Simulation summary

ScZr2NbO (space group P4/mmm, No. 123) | r2SCAN meta-GGA | mean Bader charge (Sc) 1.36 e | mean Bader charge (Zr) 0.83 e | mean Bader charge (Nb) -1.49 e | mean Bader charge (O) -1.54 e